Calculated properties

According to DD-PBE0 on HSE06 geometries, Os on the Si site (Os<sub>Si</sub>) in 4H-SiC [P6<sub>3</sub>mc] (4H polytype, charge -1, spin 1/2, on the hexagonal site of Si, about Cs symmetry, nucleus: Os with 4 C at 2.00 to 2.06 Å, part of the defect and with the most spin) (remark: transition-metal guests' couplings missed their lab check; much of the isotropic part may be the PAW potential's error; the PAW potential made test molecules' isotropic parts too large; the orbital term is left out, and may be large; the isotropic part lacks core polarization) has an isotropic hyperfine interaction constant for the osmium-189 nucleus of -68.7 MHz. At the PBEsol on HSE06 geometries level, Os on Al's site in alpha-Al2O3 [R-3c] (charge +2, spin 3/2, about C3 symmetry, nucleus: Os with 6 O at 1.91 to 1.96 Å, part of the defect and with the most spin) (remark: transition-metal guests' couplings missed their lab check; much of the isotropic part may be the PAW potential's error; the PAW potential made test molecules' isotropic parts too large; the orbital term is left out, and may be large; the isotropic part lacks core polarization) shows an isotropic hyperfine interaction constant for the osmium-189 nucleus of -211 MHz.